Simulation summary

| Crystal | Method | Remark | Result |
|---|---|---|---|
| amorphous Mg44Al34B14Si8 oxide | r²SCAN+rVV10 | a learned potential made the glass | density 2.899 g/cm3; E-modulus 121 GPa; mean cationic coordination number ⟨CN⟩ 4.44; average distance between bonded atoms 1.861 angstrom; ΔEf -3.01 eV/atom |
| amorphous AlHfSrOx (Al:Hf:Sr = 74:14:12) | r²SCAN+rVV10 | a learned potential made the glass | density 4.301 g/cm3; E-modulus 122 GPa; mean cationic coordination number ⟨CN⟩ 4.96; average distance between bonded atoms 1.980 angstrom; ΔEf -3.31 eV/atom |
| amorphous La-Al-O-N (cation ratio La:Al = 51:49, N/(N+O) = 0.12) | r²SCAN+rVV10 | a learned potential made the glass | density 5.027 g/cm3; E-modulus 92.8 GPa; mean cationic coordination number ⟨CN⟩ 5.41; average distance between bonded atoms 2.238 angstrom; ΔEf -3.23 eV/atom |
| amorphous Fe68Zr17B15 | r²SCAN | a learned potential made the glass | density 7.208 g/cm3; average CN 12.1; average distance between bonded atoms 2.615 angstrom; ΔEf -0.00504 eV/atom |
| amorphous Zr-Mg-La-O-N (cation ratio Zr:Mg:La = 57:29:14, N/(N+O) = 0.5) | r²SCAN+rVV10 | a learned potential made the glass | density 5.092 g/cm3; E-modulus 120 GPa; mean cationic coordination number ⟨CN⟩ 5.32; average distance between bonded atoms 2.183 angstrom; ΔEf -2.43 eV/atom |
| amorphous ZnGaSnOx (Zn:Ga:Sn = 57:32:11) | r²SCAN+rVV10 | a learned potential made the glass | density 5.490 g/cm3; E-modulus 96.8 GPa; mean cationic coordination number ⟨CN⟩ 4.40; average distance between bonded atoms 1.958 angstrom; ΔEf -1.73 eV/atom |
| amorphous Si-Y-Ca-Sr-O-N (cation ratio Si:Y:Ca:Sr = 78:9:7:6, N/(N+O) = 0.17) | r²SCAN+rVV10 | a learned potential made the glass | density 2.874 g/cm3; E-modulus 75.7 GPa; mean cationic coordination number ⟨CN⟩ 4.45; average distance between bonded atoms 1.885 angstrom; ΔEf -2.74 eV/atom |
| amorphous AlTiHfZrOx (Al:Ti:Hf:Zr = 45:29:17:9) | r²SCAN+rVV10 | a learned potential made the glass | density 4.954 g/cm3; E-modulus 156 GPa; mean cationic coordination number ⟨CN⟩ 5.50; average distance between bonded atoms 1.949 angstrom; ΔEf -3.38 eV/atom |
| amorphous Ag–Ge–Se–S (19 at.% Ag, 13 at.% Ge, 44 at.% Se and 24 at.% S) | r²SCAN+rVV10 | a learned potential made the glass | density 4.816 g/cm3; E-modulus 25.1 GPa; average CN 3.26; average distance between bonded atoms 2.490 angstrom; ΔEf -0.0704 eV/atom |
| amorphous Ga–In–Te (8 at.% Ga, 7 at.% In and 85 at.% Te) | r²SCAN+rVV10 | a learned potential made the glass | density 5.656 g/cm3; E-modulus 19.9 GPa; average CN 2.66; average distance between bonded atoms 2.808 angstrom; ΔEf -0.0367 eV/atom |
| amorphous SiTiAlZnOx (Si:Ti:Al:Zn = 53:22:14:11) | r²SCAN+rVV10 | a learned potential made the glass | density 2.950 g/cm3; E-modulus 78.9 GPa; mean cationic coordination number ⟨CN⟩ 4.24; average distance between bonded atoms 1.745 angstrom; ΔEf -2.94 eV/atom |
| amorphous Co–Al–Sc–B (55 at.% Co, 18 at.% Al, 5 at.% Sc and 22 at.% B) | r²SCAN | a learned potential made the glass | density 6.583 g/cm3; average CN 12.0; average distance between bonded atoms 2.458 angstrom; ΔEf -0.171 eV/atom |
| amorphous Fe–B–P (56 at.% Fe, 35 at.% B and 9 at.% P) | r²SCAN | a learned potential made the glass | density 6.552 g/cm3; average CN 11.1; average distance between bonded atoms 2.343 angstrom; ΔEf -0.0340 eV/atom |
| amorphous Ge–Te–Se–S (22 at.% Ge, 44 at.% Te, 28 at.% Se and 6 at.% S) | r²SCAN+rVV10 | a learned potential made the glass | density 4.845 g/cm3; E-modulus 18.0 GPa; average CN 2.49; average distance between bonded atoms 2.532 angstrom; ΔEf -0.0568 eV/atom |
| amorphous InSnZrMgOx (In:Sn:Zr:Mg = 45:25:19:11) | r²SCAN+rVV10 | a learned potential made the glass | density 6.154 g/cm3; E-modulus 111 GPa; mean cationic coordination number ⟨CN⟩ 5.71; average distance between bonded atoms 2.116 angstrom; ΔEf -2.25 eV/atom |
| amorphous SiZnAlOx (Si:Zn:Al = 63:25:12) | r²SCAN+rVV10 | a learned potential made the glass | density 2.865 g/cm3; E-modulus 66.5 GPa; mean cationic coordination number ⟨CN⟩ 4.03; average distance between bonded atoms 1.733 angstrom; ΔEf -2.71 eV/atom |